First-principles data

1. Fe₂₁O₂₃ (iron oxide) (P1, no. 1): r2SCAN+U 24 component of the elastic stiffness tensor in Voigt notation 2.7 GPa, 25 component of the elastic stiffness tensor in Voigt notation 9.1 GPa, 26 component of the elastic stiffness tensor in Voigt notation -0.2 GPa, 34 component of the elastic stiffness tensor in Voigt notation -7.6 GPa, 35 component of the elastic stiffness tensor in Voigt notation 3.0 GPa, 36 component of the elastic stiffness tensor in Voigt notation 1.4 GPa
2. HfGaAl (Cmmm): r2SCAN g(EF) 0.27 per eV per atom
3. Ca₂GaGe₃ (calcium gallium germanide) (Fmmm, no. 69): r2SCAN unscreened Drude plasma frequency ħω_p 4.89 eV, lowest principal unscreened plasma frequency 2.80 eV, lowest plasmon energy 13.49 eV, plasmonic FOM (−Re ε/Im ε) at 633 nm 0.19, total solar absorptance of an opaque surface 44 %, fraction of daylight transmitted by a 10-nm-thick film 34 %
4. Y₂CoRh intermetallic (P4/mmm, no. 123): r2SCAN n(Y 4d) per atom summed over filled states 2.1, EF-referenced center of mass of the occupied Y 4d partial DOS -2.00 eV, n(Co 3d) per atom summed over filled states 7.8, EF-referenced center of mass of the occupied Co 3d partial DOS -1.71 eV, n(Rh 4d) per atom summed over filled states 8.4, EF-referenced center of mass of the occupied Rh 4d partial DOS -2.29 eV